DFT results

Compound	Space group	Method	Drude plasma frequency [eV]	Root-mean-square Fermi velocity [×10⁵ m/s]	ρ0 × λ [×10⁻¹⁶ Ω m²]	Plasma frequency along the direction where it is lowest [eV]	Highest plasma frequency ωp in any direction [eV]	Product of resistivity and electron mean free path along the most favourable axis [×10⁻¹⁶ Ω m²]
Au₅InLa	#119	r2SCAN	4.65	6.19	15.2	4.49	4.95	14.2
Mg₄Pd₁₅Te	#123	r2SCAN	3.54	3.05	15.2	3.09	3.74	13.4
GaMgZn₃	#11	r2SCAN	5.92	9.98	15.1	5.02	7.15	10.7
Al₃CaPt₂	#12	r2SCAN	4.12	5.96	18.4	2.68	5.44	11.4
GaO₄Pt	#109	r2SCAN	0.82	1.31	109	0.61	0.90	89.9
Co₄Rh	#87	r2SCAN	6.43	5.03	7.21	6.38	6.51	6.68
Ca₂In₅Zn	#139	r2SCAN	6.44	9.96	12.5	6.30	6.51	12.3
NNiSc₃	#63	r2SCAN	2.55	2.54	20.3	1.85	3.21	13.1
Ni₉TiZn₂	#123	r2SCAN	3.48	2.96	13.9	2.42	3.90	10.8
SrMnRuP2	I-4m2	r2SCAN	2.51	3.11	25.7	1.24	2.94	18.9
Ga₂PtZn₈	#12	r2SCAN	5.99	9.44	13.8	4.70	7.62	9.08
InLa₆Te₅	#12	r²SCAN+rVV10	3.25	5.32	25.5	3.14	3.35	24.6